Calculated properties

With HSE06, we obtain for an N dangling-bond defect (Ga2Al back-bonded) in the near-interface region of the Al2O3/Al0.25Ga0.75N(0001) stack (1.1 Å into the Al0.25Ga0.75N from interface 2, the N face, (000-1), of Al0.25Ga0.75N against Al2O3, total charge 0, reaction: N-H → bare N + H on a nearby anion) (remark: one path at one site in one model; not checked against measurements) a barrier for the forward reaction of 2.15 eV, a reverse activation energy of 0.06 eV and a reaction energy, ΔE of 2.09 eV. With LAK on r2SCAN geometries, we obtain for an In atom (bonded to 5 O; 2.77 Å from the defect) at interstitial H (charge +1; as a hydroxyl; nearest metals In at 2.6 Å, In at 2.8 Å, In at 2.9 Å, In at 2.9 Å and In at 3.1 Å) in amorphous oxide of In and Zn in the atomic ratio 5:1 (remark: such values missed their lab check, which had only other elements; a learned potential made the glass) a nuclear quadrupole interaction constant C_Q(¹¹⁵In) of 312 MHz. With r2SCAN molecular dynamics, we obtain for the recoil ejection of GeF from the surface of (100) germanium substrate, originally bare with buckled dimers in a p(2×2) pattern, that has taken up 12.5 × 10¹⁴ F atoms cm⁻² (collective outward surface-normal recoil of 5.754 eV on GeF, 2 Ge-Ge and 2 Ge-F substrate bonds, Ge 1.73 Å below the highest atom, 1.28 nm² cell, 0 K, one trajectory) a surface-normal KE of GeF at 15.71 fs of 4.76 eV, a surface-normal KE of GeF at 33.33 fs of 3.20 eV, a surface-normal KE of GeF at 52.95 fs of 2.77 eV, a surface-normal KE of GeF at 75.83 fs of 2.46 eV, a surface-normal KE of GeF at 98.71 fs of 2.10 eV and a surface-normal KE of GeF at 121.6 fs of 1.78 eV. With transition-state theory with Eckart tunneling on PBE0-D3(BJ)//ωB97X-D3(BJ), we obtain for the bimolecular gas-phase addition step H2S + RuOF4 → Ru(OH)(SH)F4 (remark: not checked against measurements; spin-contaminated; needs a change of spin, so may be far slower; another path, which needs no crossing of spins, may set the rate; a far lower saddle may exist; may be far slower at low pressure) a base-10 logarithm of the bimolecular rate constant in cm³ molecule⁻¹ s⁻¹ for the triplet path at 100 °C in the high-pressure limit of -21.0, a base-10 logarithm of the bimolecular rate constant in cm³ molecule⁻¹ s⁻¹ for the triplet path at 200 °C in the high-pressure limit of -19.3, a base-10 logarithm of the bimolecular rate constant in cm³ molecule⁻¹ s⁻¹ for the triplet path at 300 °C in the high-pressure limit of -18.1 and a base-10 logarithm of the bimolecular rate constant in cm³ molecule⁻¹ s⁻¹ for the triplet path at 400 °C in the high-pressure limit of -17.2. With optB88-vdW//rev-vdW-DF2, we obtain for CH3OH* dissociation to CH2OH* and H* on the Rh(111) surface with 1.9 preadsorbed EtCp ligands per nm² (1.57 nm² of surface per periodic cell) (remark: the same calculation in rev-vdW-DF2 missed its lab check on clean surfaces' barriers; it binds differently on the clean surface; the clean surface's cell may differ in width) a ΔΔE_TS (covered − clean, each vs. gas phase) of 0.24 eV. With r2SCAN molecular dynamics, we obtain for the recoil ejection of Si from the surface of reconstructed NH2,NH-terminated amorphous Si3N4 after addition of HF at 3.4 per nm² (kick along the outward normal to the Si atom and not to its ligands, which has 3 Si-N and 1 Si-F bonds to the surface or its ligands and lies 2.02 Å below the highest atom, 1.16 nm² cell at 0 K, one trajectory after a recoil of 19.0 eV, the departing fragment being the kicked atoms with any ligands that hung on them, less any that have broken away) (remark: a learned potential made the glass) a local magnetic moment of the ejected fragment (atomic spheres) at 112.81 fs of 0.30 Bohr magnetons and a local magnetic moment of the ejected fragment (atomic spheres) at 135.27 fs of 0.33 Bohr magnetons. Calculations on Y on Hf's site next to interstitial H in monoclinic HfO2 in P21/c (in its lowest form at each charge) with DD-r2SCAN (remark: not checked against measurements) yield a minimum principal component of the elastic dipole tensor for q = 0 (positive = expansive) of 5.6 eV, an intermediate eigenvalue of the elastic dipole tensor in charge state 0 (positive for lattice expansion) of 9.8 eV and a largest principal value of the elastic dipole tensor in charge state 0 (positive for lattice expansion) of 15.5 eV. With HSE06 on r2SCAN geometries, we obtain for a Zn atom (bonded to 4 O at 1.97 to 2.08 Å) in amorphous oxide of In and Zn in the atomic ratio 1:2 (quenched sample no. 4, free of defects) (remark: such values missed their lab check; a learned potential made the glass) a ⁶⁷Zn C_Q of -18.7 MHz. Calculations on a Si atom (bonded to 1 N at 1.63 Å, 1 H at 1.83 Å and 2 Si at 2.41 to 2.48 Å; bonded to the added H; 0.6 Å into the Si from the interface) at interstitial H (charge +1; 2.2 Å into the Si from the interface) in a stack of Si3N4 on Si(001) with r2SCAN ΔSCF on HSE06 geometries (remark: atoms' shifts narrowly missed their lab check; one small model of the interface; the frozen core made Si's shifts 12% too large in test molecules) yield a ΔEB(Si 2p) referenced to the mean EB inside the Si without the defect of 1.34 eV. With HSE06 + transition-state theory with r2SCAN prefactors, we obtain for Cl on O's site in amorphous InGaZnO4 of low density (5.24 g/cm³) (mean over sites) (remark: a learned potential made the glass; not checked against measurements; only 4 of 8 sites gave a value; a lower hop is often missed; one hop doesn't show how mobile it is) a log₁₀(k/s⁻¹) for the lowest-barrier Cl hop to another site, q = +1, 100 °C of -6.9, a log₁₀(k/s⁻¹) for the lowest-barrier Cl hop to another site, q = +1, 250 °C of -1.2 and a log₁₀(k/s⁻¹) for the lowest-barrier Cl hop to another site, q = +1, 400 °C of 2.0. With RPBE on r2SCAN geometries, we obtain for vacancy-mediated migration of Hf in NiAl in Pm-3m, No. 221 (from substitutional Hf on the Ni sublattice plus an Ni vacancy, the most stable pair having Hf on an Al site) (remark: not checked against measurements; an upper bound; activation energies built on it missed their lab check) an Em (3D) of 2.40 eV and an energy of the highest solute–vacancy exchange transition state above the lowest-energy solute–vacancy pair of 1.04 eV. With r²SCAN, we obtain for the Cl_Si substitutional defect at the (114) symmetric [1-10]-tilt grain boundary in C11b MoSi2 (area per solute atom of 0.81 nm²) (remark: not checked against measurements; the fracture surfaces are metastable; the host has moments that may be an artifact) a solute-induced change in the work of separation per solute atom in the Rice-Wang model, solute staying where cleavage leaves it (negative = embrittling) of -3.76 eV, a W_sep(segregated) − W_sep(clean), as-cleaved solute position of -0.74 J/m² and a FS segregation energy of the solute from a substitutional site in bulk MoSi2, solute remaining at the site exposed by cleavage (negative = bound) of -5.85 eV. With r²SCAN, we obtain for a Zn atom (bonded to 5 O; to 4 O without the defect; 3.79 Å from the defect) at an O vacancy with one H 2.7 Å away (charge -1; as H on metal; the missing O was bonded to 1 In, 1 Ga and 1 Zn; the metals nearest to the vacant site are Zn at 1.8 Å, In at 1.8 Å, In at 2.8 Å, In at 2.9 Å and Ga at 3.1 Å) in a-InGaZnO (In:Ga:Zn = 4:2:3) (remark: not checked against measurements; a learned potential made the glass; metals trap two of the electrons, and in HSE06 such forms are almost never as stable as charge +1; without the cell's charged background, about 0.2 eV higher per unit of positive charge; with the core hole its sign may differ) a ΔEB(Zn 1s, initial state) with respect to the pristine-film Zn average of -0.14 eV and a Zn 1s binding energy shift in the initial-state approximation, relative to the same atom without the defect of -0.45 eV. With r2SCAN+rVV10, we obtain for t-phase HfO2 (P42/nmc) with 6.25 cation % La filled layer by layer into adjacent cation planes stacked along [010] of the polar phase and compensating vacancies at 1.56% of the O positions (fully relaxed Hf30La2O63 supercell) (remark: the tetragonal cell is distorted, and is tetragonal only on average) a volume/cation of 33.71 Å³. With r²SCAN, we obtain for a Ga vacancy near the interface between Al2O3 and As-terminated In0.5Ga0.5As(001) (2.4 Å deep in In0.5Ga0.5As, measured from interface 1 (upper As-terminated (001) face of In0.5Ga0.5As against Al2O3), 4 As neighbours) (remark: one site in one model; the defect moves or rebonds away from this site; includes a wider rearrangement of the stack; not converged with the cell's size; a lower state of another sort isn't counted; the same calculation in HSE06 missed its lab check) an effective correlation energy U_eff at charge state 0 of -1.33 eV. With r2SCAN+rVV10 on rescaled r2SCAN geometries, we obtain for interstitial I (I_i) in Pt in Fm-3m, No. 225 (at 1 bar I2, assuming no compound formation) (remark: not checked against measurements; run without spin, though r2SCAN would give the crystal moments; the small cell strains the interstitial, raising its energy) a log10 of the iodine solubility (atoms per host atom) at 100 °C of -105.8, a log10 of the iodine solubility (atoms per host atom) at 400 °C of -60.6 and a log10 of the iodine solubility (atoms per host atom) at 800 °C of -39.5. Calculations on XeF2 on Si(100)-(2×1) bearing a NH2–H pair on every dimer in the same-side (non-alternating) arrangement along the row (coverage 0.85 per nm², reacted: split into Xe (unbound) and 2 × F (on Si), 2 Xe-F bonds opened) with r2SCAN+rVV10 (remark: not checked against measurements; other products may be lower) yield an E_ads for reactive adsorption from the gas phase (negative if exothermic) of -6.95 eV. Calculations on a H–As defect pair (H_i–As_Ga) in GaAs (charge +1, C3v symmetry, local vibrational mode: the 2nd highest of 2, a bend or wag of H across its bond to As, 2-fold degenerate) with r²SCAN yield a fraction of the mode's kinetic energy localized on the defect's H atom of 0.99. Calculations on interstitial F (F_i) in Re in P6_3/mmc, No. 194 (lowest-energy site, F coordinated by 4 Re) with r²SCAN yield a smallest ħω of the three localized F modes in a rigid host lattice of 60 meV, a ħω_2 of F in the frozen host (ω1 ≤ ω2 ≤ ω3) of 60 meV and an energy of the highest of the three local vibrational modes of F in a frozen host lattice of 79 meV. With HSE06 ΔSCF on r2SCAN geometries, we obtain for the metal atom (of those within 4 Å) whose 1s level changes most at an O vacancy (charge +2) in amorphous oxide of In and Zn in the atomic ratio 1:3 (remark: not checked against measurements; a learned potential made the glass; without the cell's charged background, about 0.2 eV higher per unit of positive charge; some sites include a lasting rearrangement of the glass) an avg. ΔBE(Zn 2p) (31 Zn sites, vs. mean Zn BE of the defect-free film) of 0.55 eV, a lowest Zn 2p chemical shift from the mean zinc binding energy in the defect-free film (31 sites where the atom is zinc) of 0.03 eV, a maximum ΔEB(Zn 2p) over 31 Zn-occupied sites, referenced to the mean for Zn in the defect-free film of 1.02 eV, a mean shift in Zn 2p core-electron binding energy (ΔCEBE) across the 18 sites whose first coordination shell is 3 O, measured from the Zn average in the defect-free film of 0.72 eV and a mean shift in Zn 2p core-electron binding energy (ΔCEBE) across the 13 sites whose first coordination shell is 4 O, measured from the Zn average in the defect-free film of 0.32 eV. With rev-vdW-DF2, we obtain for C2H4 adsorbed on Ir(111) already carrying 5.8 N adatoms per square nanometre (1.03 nm² of surface per periodic cell) (remark: this method missed its lab check on clean surfaces) an adsorption energy E_ads (negative = bound) of -1.14 eV and an adsorption energy relative to that on the clean surface (positive = destabilized) of 0.25 eV. With HSE06-D3(BJ)//r2SCAN+rVV10 with a ωB97M-V cluster correction, we obtain for the reaction O-AlMe(OH)* + H2O → O-Al(OH)2* + CH4 (co-reactant's ligand exchange; following O-H* + AlMe3 → O-AlMe2* + CH4 and then O-AlMe2* + H2O → O-AlMe(OH)* + CH4; the grafted Al is bonded to one O and one OH of the surface) on α-cristobalite SiO2(101) with 4.9 single silanols per nm² (1.63 nm² cell) (remark: not checked against measurements; includes a rearrangement of the surface) a reactant adsorption energy (negative if bound) of -1.05 eV. With BEEF-vdW on rev-vdW-DF2 geometries, we obtain for an ordered monolayer of the carboxylic acid C7H6O2 (R-COOH → RCOO* + ½ H2, R = phenyl) on pristine Au(111) (3.43 molecules/nm², 1 per cell) (remark: this kind of calculation missed its lab check; such changes were mostly too negative; without the herringbone reconstruction) a work function change upon coating of -0.77 eV. With ωB97X-D3(BJ), we obtain for the gas-phase ligand exchange Ti(CH3)2CpCl + Al(CH3)3 → Ti(CH3)3Cp + Al(CH3)2Cl a length of the newly formed Ti–C bond in the first product of 2.08 Å, a Mayer bond order of the new Ti-C bond in the first product of 1.12, a charge on Ti in the first product from Hirshfeld population analysis of 0.44 e, a distance between the newly bonded Al and Cl atoms in the second product of 2.11 Å, a Mayer bond order between the newly bonded Al and Cl atoms in the second product of 1.14 and a Hirshfeld partial charge q(Al) in the second product of 0.58 e. With LAK ΔSCF on r2SCAN geometries, we obtain for a Zn atom (neighbours O at 1.95, 1.95 and 2.02 Å; H at 1.68 Å; nearest metal Zn at 3.02 Å; 1.68 Å from the defect) at an O vacancy holding two H (charge 0; as two H on metals; the missing O was bonded to 2 In and 2 Zn; nearest metals Zn at 1.9 Å, In at 2.2 Å, In at 2.5 Å, Zn at 2.7 Å and Zn at 3.6 Å) in amorphous oxide of In and Zn in the atomic ratio 1:5 (remark: not checked against measurements; a learned potential made the glass) a ΔEB(Zn 2p) with respect to the pristine-film Zn average of 0.08 eV. With CCSD(T)//ωB97X-D3(BJ), we obtain for gaseous LaCl2(OSiMe3) (name: dichloro(trimethylsiloxo)lanthanum) (remark: not checked against measurements) a vertical IE of 10.22 eV, an adiabatic IP of 9.06 eV, an E(neutral) − E(anion) with both at the neutral equilibrium geometry of 1.10 eV, an EA (adiabatic) of 1.22 eV and a negative-ion vertical detachment energy of 1.39 eV. With DD-RSH-CAM, we obtain for Sr replacing Sc (SrSc) in ordered Sc0.125Al0.875N in Cm, No. 8 (alloy with an ordered atomic arrangement) (remark: this charge state isn't settled) a minimum Sr–N interatomic distance in charge state -1 of 2.27 Å and an off-center distance of the Sr dopant, charge state -1 of 0.08 Å. Calculations on a single Zn adatom on bare rutile TiO2(110) (not reacted with the substrate) with PBEsol (remark: the same calculation in r2SCAN+rVV10 missed its lab check; depends on the slab's thickness) yield an adsorption energy relative to the isolated gas-phase atom (positive = exothermic) of 0.25 eV. With RPBE on r2SCAN geometries, we obtain for vacancy-mediated migration of In in TiN in Fm-3m, No. 225 (occupying the N lattice site, associated with a missing N atom) (remark: not checked against measurements; an upper bound; activation energies built on it missed their lab check) an Em (3D) of 2.85 eV and an energy of the highest solute–vacancy exchange transition state above the lowest-energy solute–vacancy pair of 1.42 eV. Calculations on a H–Cl defect pair (H_i–Cl_O) in monoclinic ZrO2 in P2_1/c, No. 14 (charge +1, spin 1/2, on the O site with 3 Zr at a mean 2.09 Å, about C1 symmetry, nucleus: Cl with 3 Zr at 2.44 to 2.64 Å and 4 O at 2.65 to 2.81 Å, part of the defect, 2.44 Å from the atom with the most spin) with r2SCAN on HSE06 geometries (remark: this charge is never the stable one) yield a ³⁵Cl quadrupole coupling constant of 10.3 MHz and a net unpaired spin inside the atomic Voronoi polyhedron of 0.019 electrons. With LDA, we obtain for Ba/Hf co-doped SrTiO3 perovskite (2 Ba replacing Sr and 2 Hf replacing Ti per 8 f.u.) (one SQS, stress-free, space group Cc, pseudocubic axes a ≤ b ≤ c, single domain at 0 K and fixed strain) (remark: the same calculation in r2SCAN+rVV10 missed its lab check; the cell is polar, so this may be a frozen ferroelectric's response; omits the quantum motion that keeps real SrTiO3 non-polar) a lowest principal value of the static dielectric constant κ of 54.4, a middle eigenvalue of the static dielectric tensor of 107 and a highest principal value of the static permittivity tensor of 111. Calculations on Zn replacing Y (ZnY) in cubic Y2O3 (charge +1, spin 1, on the Y site with 6 O at a mean 2.28 Å, about C2 symmetry, nucleus: Zn with 4 O at 2.00 to 2.17 Å, part of the defect, 2.8 Å from the atom with the most spin) with DD-PBE0 on HSE06 geometries (remark: a lower, rearranged state exists; the isotropic part lacks core polarization) yield an isotropic hyperfine coupling constant of ⁶⁷Zn of -12.2 MHz and an axial hyperfine parameter b(⁶⁷Zn) (where A∥ = a + 2b) of -0.31 MHz.